Computed values

| Formula | Symmetry | Case | Functional | Result | experiment |
|---|---|---|---|---|---|
| Al7 Co5 Pt2 | P2/m | - | DFT (PBEsol) | cell volume per atom 12.2 Å3/atom | - |
| zincblende magnesium selenide | - | S on the Se site (SSe), 1 out of 27 | HISS | calculated width of the largest electronic gap close to E_F 4.144 eV; calculated E_gap (HOMO-LUMO) 4.144 eV | undoped MgSe (zincblende, F-43m): band gap 4.0 eV |